Calculated properties

| formula | symmetry | functional | result |
|---|---|---|---|
| monoclinic Ba6Po5Se | C2/m, no. 12 | r2SCAN+rVV10 | volume 44.0 Å³ per atom |
| tetragonal Zn5Ni4Co | P4/mmm, no. 123 | r²SCAN | reflectance (450 nm) 44 %; reflectance (550 nm) 55 %; reflectance (633 nm) 61 %; reflectance (650 nm) 62 % |